First-principles data

CsAmTe2 (space group R-3m, #166) by r2SCAN+rVV10 => PDOS(E_F) of americium 6d orbitals per eV per atom of Am 0.10, PDOS(E_F) of americium 5f orbitals per eV per atom of Am 1.94, PDOS(E_F) of tellurium 5s orbitals per eV per atom of Te 0.004, PDOS(E_F) of tellurium 5p orbitals per eV per atom of Te 0.46
TaNbInC (space group P-6m2, #187) by DFT-r2SCAN => interband ε_2 at 3 eV 20, interband ε_2 at 5 eV 12
ZnGa5O8 (space group F-43m, #216) by DFT-r2SCAN => interband ε_2 at 0.5 eV 0.00, interband ε_2 at 0.75 eV 0.00, interband ε_2 at 1 eV 3.5, interband ε_2 at 1.25 eV 2.9, interband ε_2 at 1.5 eV 2.4, interband ε_2 at 2 eV 0.65
Hf6MnAu2 (space group Pmc21, #26) by DFT-r2SCAN => electronic density of states N(E_F) with SO coupling 0.83 per eV per atom